DFT results

With SevenNet-0 (machine-learned potential), we obtain for In2AlP2As(11-20) surface in #156 (4.2 Å slab) an E_surf of 0.48 J/m2.
Calculations on the (100) surface of HfZrO4 in Pmmn (5.4 Å film) with PBE (remark: doubtful: it includes the strain energy of another functional's geometry) yield an E_surf of 1.60 J/m2.
With PBEsol, we obtain for ScInN2(010) surface in #12 (6.5 Å slab) a theoretical E_gap of 0.33 eV.
Calculations on GaAlSb2(11-20) surface in #160 (8.7 Å slab) with PBEsol yield an E_surf of 0.59 J/m2.
Calculations on PtNi3 in #12 with SevenNet-0 (machine-learned potential) yield an average volume per atom of 12.1 Å^3/atom.
With PBE, we obtain for Na4MgTe2Cl2(100) surface in #139 (11.8 Å slab) a mean nearest-neighbour distance of 2.764 Å, a vertical distance between the film's topmost and bottommost nuclei of 9.591 Å and a shortest interatomic distance of 2.587 Å.
Calculations on hexagonal indium mononitride(11-20) surface (5.3 Å slab) with PBE (remark: doubtful: it includes the strain energy of another functional's geometry) yield an E_surf of 1.32 J/m2.
With PBEsol, we obtain for Ba2ZrSnO6 in P4/mmm an a-axis lattice constant of 4.166 Å, a c-axis length of 8.260 Å, a density ρ of 6.726 g/cm3, a mean nearest-neighbour distance of 2.238 Å and an average bond length from Sn to its 6 closest atoms of 2.071 Å.
Calculations on Fe substituting for Pd (site 2 of 2) in Rb2Pd3Se4 in Fddd (1 in 12) with r2SCAN yield an a-axis lattice constant of 6.412 Å, a unit-cell parameter b of 11.07 Å, a c-axis length of 27.65 Å, an average nearest-neighbor distance at the 4-coordinate dopant site of 2.392 Å and a relative variation of the volume per atom of -0.594 %.
Calculations on Sr4Hf2ZrNbO12 in #139 with revPBE (remark: doubtful) yield an electronic DOS in a window of about ±0.4 eV centered on the Fermi energy of 0.195 states/eV per atom.
With revTPSS, we obtain for a substitutional hafnium impurity at the chromium site in CrH2 (chromium(II) hydride) in #225 (substitution level 1/8) (remark: not the ground state) an electronic DOS in a window of about ±0.4 eV centered on the Fermi energy of 0.510 states/eV per atom, a spin polarization near the Fermi level of 17.32 % and a largest on-site spin moment of 2.821 μB.
Calculations on a neutral O interstitial in TaNbW2Se8 in Pmm2 (24-atom cell) with PBE+D3(BJ) yield a maximum host-atom displacement of 0.573 Å.
Calculations on MnFe2Co(110) surface in #99 (3.9 Å slab) with PBEsol yield an E_vac − EF of 4.67 eV.
With PBE+D3(BJ), we obtain for a sheet of SnCuO2 in P4mm (2 layers) a mean nearest-neighbour distance of 2.025 Å and a z_max − z_min of the atomic positions of 5.924 Å.
With PBEsol, we obtain for TiTaAl4(010) surface in #38 (5.9 Å slab) an E_surf of 1.98 J/m2.
Calculations on NbSnS2 in #194 with r2SCAN (remark: doubtful) yield an electronic DOS in a window of about ±0.4 eV centered on the Fermi energy of 0.346 states/eV per atom.
Calculations on SnPbZrTiO6 in R3m with revPBE+U (remark: doubtful: the cell and its end members may not have kept one structure) yield an alloy formation enthalpy from the R3m parent compounds Pb2ZrTiO6 and Sn2ZrTiO6 of 3.033 meV per atom.
Calculations on a thin film exposing the (110) face of CoAl (cobalt monoaluminide) (approximately 8 Å thick, with Fe on the outermost Al sites) with PBEsol yield a theoretical E_gap of 0.00 eV.
When Ti (phase not stated) is measured, the mean surface energy is 1.69 J/m² (at the melting point). With PBE, we obtain for fcc titanium(111) surface (19.0 Å slab) an E_surf of 1.84 J/m2.
Calculations on a (11-20) slab of ZnSiN2 (zinc silicon nitride) in #156 (6.2 Å slab) with HSE06@PBE yield an E_vac − E_VBM of 6.40 eV.
With r2SCAN, we obtain for YMnAl in #129 an electronic DOS in a window of about ±0.2 eV centered on the Fermi energy of 0.521 states/eV per atom, a spin polarization near the Fermi level of 12.02 % and a largest on-site spin moment of 3.240 μB.
With LDA, we obtain for a thin film exposing the (11-20) face of InBP2 (≈7-Å-thick layer with the outermost P substituted by N, indices in the ordered crystal's lattice basis) an E_vac − E_VBM of 4.90 eV.
With PBEsol, we obtain for VMoN2 in #164 a formation enthalpy of -0.99 eV/atom.
Calculations on a substitutional gold impurity at the palladium site in SrPd2Ge2 in #139 (substitution level 1/10) with r2SCAN yield an electronic DOS in a window of about ±0.4 eV centered on the Fermi energy of 0.494 states/eV per atom.